Calculated properties

Formula	Symmetry	Theory	Worst-axis resistivity scaling figure of merit ρ$_0$ × λ [×10⁻¹⁶ Ω m²]
Ti$_8$NiAu$_3$	P4/mmm	r2SCAN	27.0
ZrMo$_4$	I4/m	r2SCAN	9.71
PdAg2Ga8	C2/m	r2SCAN	18.0
Y3Rh2Ga	P4/mmm	r2SCAN	18.0
La$_6$Rh$_2$IrTe$_3$	C2/m	r2SCAN+rVV10	23.3
KCu$_2$Se$_2$	I4/mmm	r2SCAN	102
Pd$_5$In$_3$	Pbam	r2SCAN	17.4
Pr3Au6Sn5	Pmmn	r2SCAN	42.1
La$_{11}$In$_9$Al$_4$	Cmmm	r2SCAN	62.0
Ag6AuZn2	C2/m	r2SCAN	12.9
Y$_2$TiPt$_3$Ga$_4$	P$\bar{4}$m2	r2SCAN	21.6
Sr$_3$In$_3$Ga	C2/m	r2SCAN	229